## Ga3AsSb2 (Pmm2), neutral As-on-Sb antisite (site 3 of 3), 24-atom cell, from the pure elements
r2SCAN results
defect formation enthalpy ΔHf: -0.3 eV

## tetragonal Ti2Pt9In (P4/mmm), neutral V(Ti) center, 24-atom cell, from the pure elements
PET-MAD-S 1.6 (machine-learned potential) results
defect formation enthalpy ΔHf: 4.1 eV

## cubic TiNbZn4 (F-43m), neutral V(Nb) center, 24-atom cell, from the pure elements
vdW-DF3-opt2 results
remark: doubtful: it includes the strain energy of another functional's geometry
defect formation enthalpy ΔHf: 1.8 eV

## rhombohedral Hf8C5N3 (R-3m), neutral V(C) center (site 1 of 3), 32-atom cell, from the pure elements
HSE06 results
remark: doubtful: it includes the strain energy of another functional's geometry
defect formation enthalpy ΔHf: 2.0 eV

## tetragonal Ti12ZnGa3 (P4/mmm), neutral Zn(Ti) center (site 2 of 5), 32-atom cell, from the pure elements
PBEsol results
defect formation enthalpy ΔHf: 0.0 eV

## Pt5Ag (P4/mmm), neutral Pt vacancy (site 1 of 3), 24-atom cell, Pt-rich
LDA results
remark: doubtful: it includes the strain energy of another functional's geometry
defect formation enthalpy ΔHf: 1.4 eV

## monoclinic NiSiO3 (C2/c), neutral V(Ni) center (4-fold site), 40-atom cell, from the pure elements
PBEsol results
defect formation enthalpy ΔHf: 1.4 eV

## Sr2HfSnO6 (P21/c), neutral Sn-on-Sr antisite, 40-atom cell, from the pure elements
LDA results
remark: doubtful: it includes the strain energy of another functional's geometry
defect formation enthalpy ΔHf: 5.0 eV

## SbP (P-1), neutral Sb vacancy, 36-atom cell, P-rich
r2SCAN+rVV10 results
remark: doubtful: it includes the strain energy of another functional's geometry
defect formation enthalpy ΔHf: 0.7 eV

## LiSr4Fe3O12 (Im-3m), neutral Sr vacancy, 40-atom cell, from the pure elements
PBEsol results
defect formation enthalpy ΔHf: 9.2 eV

## KLaO2 (P63/mmc), neutral O vacancy, 32-atom cell, from the pure elements
AM05 results
remark: doubtful: it includes the strain energy of another functional's geometry
defect formation enthalpy ΔHf: 6.3 eV

## monoclinic Sr2PdGe2 (C2/m), neutral V(Ge) center (9-fold site), 30-atom cell, from the pure elements
r2SCAN+D3(BJ)-ATM results
remark: doubtful: it includes the strain energy of another functional's geometry
defect formation enthalpy ΔHf: 1.6 eV

## CdI2, neutral V(I) center in a sheet, 36-atom cell, I-rich
SCAN+rVV10 results
remark: doubtful: it includes the strain energy of another functional's geometry
defect formation enthalpy ΔHf: 3.1 eV

## In4GaBAs6 (P1), neutral In vacancy (site 2 of 4), 36-atom cell, from the pure elements
HSE06 results
remark: doubtful: it includes the strain energy of another functional's geometry
defect formation enthalpy ΔHf: 3.5 eV

## tetragonal Sc2Cu2Bi (P4/mbm), neutral N(i) center, 30-atom cell, from the pure elements
PBEsol results
defect formation enthalpy ΔHf: -1.8 eV

## tetragonal Ni5Ga2Sb (I4/mmm), neutral V(Sb) center, 32-atom cell, from the pure elements
r2SCAN+SOC results
remark: doubtful: it includes the strain energy of another functional's geometry
defect formation enthalpy ΔHf: 2.6 eV